First-principles data

Zr₃Au(110) surface [P4/mmm, #123], 6.8-Å-thick slab; MS-B86bl; calculated band-gap energy 0.00 eV; vs observed: bulk Zr3Au (Pm-3n): band gap 0 eV (a metal, no gap)
Cu9Al2Ge [P4/mmm], In substituting for Ge, 1 in 4; r2SCAN+rVV10; substitution energy E_sub 0.13 eV
MgLaPt [P31m, #157], neutral N interstitial defect (Nᵢ), 27-atom supercell; SCAN+rVV10; density of states N(E) averaged over approximately EF ± 0.4 eV 0.618 states/eV per atom
Ni6In2SnSb [P-6m2], (11-20) surface, 4.1 Å film; r2SCAN meta-GGA; density of states N(E) averaged over approximately EF ± 0.2 eV 0.794 states/eV per atom